First-principles data

Q: What does PBEsol on HSE06 bands+SOC give for trigonal ordered AlAs0.5Sb0.5 (P3m1) (+0.5% biaxial strain parallel to (0001))?
A: The isotropically averaged electron mobility μe at room temperature is 3026 cm2/V·s, the average electron mobility in the strained plane at room temperature is 3230 cm2/V·s, the out-of-plane component of the electron mobility μn under in-plane strain (300 K) is 2617 cm2/V·s, the one-third of the trace of the hole mobility tensor at room temperature is 638.8 cm2/V·s, the in-plane averaged hole mobility μh (strained plane, T = 300 K) is 871.1 cm2/V·s and the μh (300 K, perpendicular to the strained plane) is 174.3 cm2/V·s.

Q: What does PBEsol on HSE06 bands+SOC give for tetragonal Al2N3Sc (I-4m2)?
A: The isotropically averaged electron mobility μe at room temperature is 470.9 cm2/V·s, the basal-plane electron mobility at room temperature is 485.7 cm2/V·s, the μe along c at room temperature is 441.3 cm2/V·s, the electron mobility along the stress direction at room temperature is 441.3 cm2/V·s, the mean transverse electron mobility (⊥ to the loading axis, 300 K) is 485.7 cm2/V·s and the one-third of the trace of the hole mobility tensor at room temperature is 22.02 cm2/V·s.

Task: estimate the PBEsol on HSE06 bands+SOC result for cubic ordered Ga0.75Al0.25N (P-43m) (uniaxial strain ε = +0.8% along [001]).
Answer: isotropically averaged electron mobility μe at room temperature 1361 cm2/V·s, electron mobility along the stress direction at room temperature 1369 cm2/V·s and mean transverse electron mobility (⊥ to the loading axis, 300 K) 1357 cm2/V·s
In the lab, Ga0.75Al0.25N (alloy, amorphous) shows an electron mobility of 63.1 cm²/(V s) (film, 4.6e+10 carriers per cm³, Hall mobility, undoped, pulsed laser deposited).

Q: What does PBEsol on HSE06 bands+SOC give for 2H-WS2 (P63/mmc) (at 3 GPa)?
A: The isotropically averaged electron mobility μe at room temperature is 301.6 cm2/V·s, the basal-plane electron mobility at room temperature is 294.1 cm2/V·s, the μe along c at room temperature is 316.6 cm2/V·s, the one-third of the trace of the hole mobility tensor at room temperature is 1346 cm2/V·s, the 300 K ab-plane hole mobility μh is 1636 cm2/V·s and the c-axis hole mobility at room temperature is 766.6 cm2/V·s.

Task: estimate the PBEsol on HSE06 bands+SOC result for ScInN2 (I41/amd) (+1.5% biaxial strain in the (001) plane).
Answer: isotropically averaged electron mobility μe at room temperature 663.9 cm2/V·s, average electron mobility in the strained plane at room temperature 516.4 cm2/V·s, out-of-plane component of the electron mobility μn under in-plane strain (300 K) 959.0 cm2/V·s and one-third of the trace of the hole mobility tensor at room temperature 76.67 cm2/V·s

Task: estimate the PBEsol on HSE06 bands+SOC result for rock-salt MgSe (Fm-3m) (+1.2% uniaxial strain along [001]).
Answer: isotropically averaged electron mobility μe at room temperature 135.8 cm2/V·s, electron mobility along the stress direction at room temperature 146.2 cm2/V·s and mean transverse electron mobility (⊥ to the loading axis, 300 K) 130.6 cm2/V·s

Task: estimate the PBEsol on HSE06 bands+SOC result for trigonal MgSeTe2Zn2 (P3m1).
Answer: isotropically averaged electron mobility μe at room temperature 581.8 cm2/V·s, basal-plane electron mobility at room temperature 573.1 cm2/V·s, μe along c at room temperature 599.0 cm2/V·s, one-third of the trace of the hole mobility tensor at room temperature 78.88 cm2/V·s, 300 K ab-plane hole mobility μh 113.6 cm2/V·s and c-axis hole mobility at room temperature 9.438 cm2/V·s

Task: estimate the PBEsol on HSE06 bands+SOC result for trigonal ordered Mg0.5Zn0.5Se (P3m1) (uniaxial strain ε = -3% along [0001]).
Answer: isotropically averaged electron mobility μe at room temperature 408.5 cm2/V·s, electron mobility along the stress direction at room temperature 344.0 cm2/V·s, mean transverse electron mobility (⊥ to the loading axis, 300 K) 440.8 cm2/V·s, one-third of the trace of the hole mobility tensor at room temperature 42.30 cm2/V·s, μh along the stress axis at room temperature 72.23 cm2/V·s and average hole mobility perpendicular to the stress at room temperature 27.33 cm2/V·s

Q: What does PBEsol on HSE06 bands+SOC give for SnSi5 (P3m1) (+3% biaxial strain in the (0001) plane)?
A: The isotropically averaged electron mobility μe at room temperature is 1209 cm2/V·s, the average electron mobility in the strained plane at room temperature is 1794 cm2/V·s, the out-of-plane component of the electron mobility μn under in-plane strain (300 K) is 37.64 cm2/V·s, the one-third of the trace of the hole mobility tensor at room temperature is 1992 cm2/V·s, the in-plane averaged hole mobility μh (strained plane, T = 300 K) is 2741 cm2/V·s and the μh (300 K, perpendicular to the strained plane) is 492.7 cm2/V·s.

Task: estimate the PBEsol on HSE06 bands+SOC result for tetragonal Al2AsGaP2 (I-4m2).
Answer: isotropically averaged electron mobility μe at room temperature 389.3 cm2/V·s, basal-plane electron mobility at room temperature 401.6 cm2/V·s, μe along c at room temperature 364.8 cm2/V·s, one-third of the trace of the hole mobility tensor at room temperature 179.9 cm2/V·s, 300 K ab-plane hole mobility μh 185.4 cm2/V·s and c-axis hole mobility at room temperature 168.9 cm2/V·s

Task: estimate the PBEsol on HSE06 bands+SOC result for orthorhombic Mg2O4Pd (Cmmm).
Answer: isotropically averaged electron mobility μe at room temperature 57.20 cm2/V·s

Q: What does PBEsol on HSE06 bands+SOC give for rhombohedral AlInN4Sc2 (R-3m) (uniaxial strain ε = +2% along [0001])?
A: The isotropically averaged electron mobility μe at room temperature is 226.2 cm2/V·s, the electron mobility along the stress direction at room temperature is 222.9 cm2/V·s, the mean transverse electron mobility (⊥ to the loading axis, 300 K) is 227.8 cm2/V·s, the one-third of the trace of the hole mobility tensor at room temperature is 104.7 cm2/V·s, the μh along the stress axis at room temperature is 181.3 cm2/V·s and the average hole mobility perpendicular to the stress at room temperature is 66.31 cm2/V·s.